Simulation summary

monoclinic AlIn₄ScN₆ (space group Cm), +2% [100] uniaxial strain, lateral dimensions fixed / DFT (PBE) / mean distance to the nearest neighbour 2.082 Å / shortest distance from Al to its first shell of neighbours 1.941 Å / longest distance from Al to its first shell of neighbours 2.011 Å
Al2Se2ClBr (space group Pmm2), +2.4% biaxial strain in the (001) plane, other dimensions held / PBE+D3(BJ) / mean distance to the nearest neighbour 2.481 Å / shortest distance from Al to its first shell of neighbours 2.413 Å / longest distance from Al to its first shell of neighbours 2.654 Å
HfPtPd2Ge2 (space group P2/m), +1.2% shear strain between [100] and [010] / DFT (PBE) / mean distance to the nearest neighbour 2.655 Å / shortest distance from Pd to its first shell of neighbours 2.537 Å / longest distance from Pd to its first shell of neighbours 3.227 Å
Fe9CoPt2 (space group P2/m), +2.4% shear strain between [001] and [010] / DFT (PBEsol) / mean distance to the nearest neighbour 2.451 Å / shortest distance from Fe to its first shell of neighbours 2.396 Å / longest distance from Fe to its first shell of neighbours 3.177 Å